DFT results

Compound, Space group, Method, Bulk modulus B_0 [GPa]
LaIrGa3, I4mm, MACE-MPA-0 (machine-learned potential), 75
Cs2RbKH4, P4/mmm, HSE, 11
Ni3CuPt2, C2/m, GGA-PBEsol, 232
Sr2Ca2Zn2BiAs3, Cm, PET-OMat-S (machine-learned potential), 40
Sc2PtAg, P4/mmm, PET-OMat-S (machine-learned potential), 98
In2Ga3AsSb4, R3m, PET-OMat-S+D3(BJ) (machine-learned potential), 48
MgBe3Se4, P63mc, GGA-PBEsol, 69
HgZn3STe3, R3m, PET-OMAD-S+D3(BJ) (machine-learned potential), 55